Simulation summary

| Formula | System | Functional | Remark | Average Bader charge on the cations of cation plane 7, counting from the surface with positive polarization charge [e] | Average Bader charge on the cations of cation plane 8, counting from the surface with positive polarization charge [e] |
|---|---|---|---|---|---|
| a free-standing (100) film of 8 cation layers cut from polar orthorhombic (Pca21) Hf0.5Zr0.5O2 | polar axis c, Hf and Zr in alternate planes, with 2 H2O taken up on each face per 26 Å² cell | r²SCAN+rVV10 | not checked against measurements | 2.67 | 2.66 |
| a free-standing (011) film of 8 cation layers cut from polar orthorhombic (Pca21) ZrO2 | polar axis c, with 1 × (O²⁻ added on the positive face and O²⁻ taken off on the negative face) per 38 Å² cell | r²SCAN+rVV10 | not checked against measurements; it may have no barrier to the lower form; only metastable | 2.66 | 2.60 |